L12 Ni3Fe | DFT-LDA | average DOS within approximately ±0.2 eV of the Fermi level: 0.835 states/eV per atom | avg. Fermi velocity vF: 2.891 10⁵ m/s | spin polarization ratio near the Fermi energy: -61.67 % | maximum spin magnetic moment on a single atom: 2.713 Bohr magnetons [experimental value: ordered moment = 2.97 μB (Cu3Au type (L1_2), for Fe, 298 K, neutron diffraction and magnetization)]
ZnNiP (P4/nmm, no. 129) | GGA-PBEsol | average DOS within approximately ±0.2 eV of the Fermi level: 0.406 states/eV per atom | VRH shear modulus G: 59.18 GPa | VRH Young's modulus: 156.0 GPa | elastic stiffness constant C11: 215.8 GPa | elastic stiffness constant C12: 84.35 GPa | elastic stiffness constant C13: 104.8 GPa
CoB (Pnma), -1.6% biaxial strain in the (001) plane | WC | average DOS within approximately ±0.2 eV of the Fermi level: 0.184 states/eV per atom
AgNi7 (P4/mmm) | r²SCAN | average DOS within approximately ±0.2 eV of the Fermi level: 1.146 states/eV per atom | spin polarization ratio near the Fermi energy: -72.78 % | maximum spin magnetic moment on a single atom: 0.800 Bohr magnetons
Ir5Pt (Cmmm, no. 65), +2% biaxial strain in the (001) plane, other dimensions held | r2SCAN+SOC | average DOS within approximately ±0.2 eV of the Fermi level: 1.030 states/eV per atom
HfTiMoCo (P4mm) | WC | average DOS within approximately ±0.2 eV of the Fermi level: 0.951 states/eV per atom | avg. Fermi velocity vF: 3.005 10⁵ m/s | spin polarization ratio near the Fermi energy: -8.51 % | maximum spin magnetic moment on a single atom: 0.434 Bohr magnetons
MgWPd6 (P4/mmm) | LAK | average DOS within approximately ±0.2 eV of the Fermi level: 0.330 states/eV per atom
TiZn3 (P63/mmc, no. 194), on the lattice of ZrZn3 | vdW-DF-cx | average DOS within approximately ±0.2 eV of the Fermi level: 0.603 states/eV per atom
Hf2Ge (I4/mcm, no. 140) | optB88-vdW | average DOS within approximately ±0.2 eV of the Fermi level: 0.388 states/eV per atom
In3Al2N2As3 (R3m, no. 160) | HSE | average DOS within approximately ±0.2 eV of the Fermi level: 0.098 states/eV per atom
W2MoSi6 (Fmmm) | HSE | average DOS within approximately ±0.2 eV of the Fermi level: 0.052 states/eV per atom
CaLiAl (P-62m, no. 189) | DFT-LDA (remark: doubtful) | average DOS within approximately ±0.2 eV of the Fermi level: 1.040 states/eV per atom
Sc3Zn2Ga (P-3m1, no. 164), +0.8% biaxial strain in the (0001) plane | HSEsol+SOC | average DOS within approximately ±0.2 eV of the Fermi level: 0.505 states/eV per atom | elastic strain energy: 1.737 meV per atom | average of the two in-plane principal stresses (tension taken as positive): 1.740 GPa
MgY2Ag (Fm-3m) | r²SCAN | average DOS within approximately ±0.2 eV of the Fermi level: 0.943 states/eV per atom | avg. Fermi velocity vF: 3.367 10⁵ m/s | isotropically averaged Drude plasma energy: 3.929 eV | ⟨ρλ⟩ (orientational average): 13.17 10⁻¹⁶ Ω m²
Co2C (Pnnm, no. 58) | GGA-PBEsol | average DOS within approximately ±0.2 eV of the Fermi level: 0.929 states/eV per atom | isotropically averaged Drude plasma energy: 3.678 eV | ⟨ρλ⟩ (orientational average): 9.382 10⁻¹⁶ Ω m²
fcc Ag | r²SCAN | average DOS within approximately ±0.2 eV of the Fermi level: 0.257 states/eV per atom | avg. Fermi velocity vF: 14.73 10⁵ m/s | isotropically averaged Drude plasma energy: 9.329 eV | ⟨ρλ⟩ (orientational average): 8.521 10⁻¹⁶ Ω m² [experimental value: plasma energy = 8.88 eV (Drude fit to reflectance)]
AuGa2AlSb4 (C2/m, no. 12) | vdW-DF-C09 | average DOS within approximately ±0.2 eV of the Fermi level: 0.503 states/eV per atom
MoSi (P213), on the lattice of VSi | DFT-LDA | average DOS within approximately ±0.2 eV of the Fermi level: 0.599 states/eV per atom
CoAg7 (I4/mmm), on the lattice of CoPd7 | optB86b-vdW | average DOS within approximately ±0.2 eV of the Fermi level: 0.590 states/eV per atom | spin polarization ratio near the Fermi energy: -53.97 % | maximum spin magnetic moment on a single atom: 1.454 Bohr magnetons
IrRhAgGa (F-43m), on the lattice of IrRhZnGa | MN12-L | average DOS within approximately ±0.2 eV of the Fermi level: 0.793 states/eV per atom | avg. Fermi velocity vF: 4.447 10⁵ m/s
Zr6Si2Al (P-62m), on the lattice of Zr6Ga2Al | GGA-PBEsol | average DOS within approximately ±0.2 eV of the Fermi level: 1.111 states/eV per atom
LaAgGa2 (R-3m, no. 166) | HSE | average DOS within approximately ±0.2 eV of the Fermi level: 0.378 states/eV per atom | avg. Fermi velocity vF: 6.855 10⁵ m/s
ScPd2ZnGa2 (P-3m1, no. 164), on the lattice of ScPd2AgGa2 | r2SCAN+D3(BJ) | average DOS within approximately ±0.2 eV of the Fermi level: 0.486 states/eV per atom
TaMoCN (P-3m1, no. 164) | r²SCAN | average DOS within approximately ±0.2 eV of the Fermi level: 0.229 states/eV per atom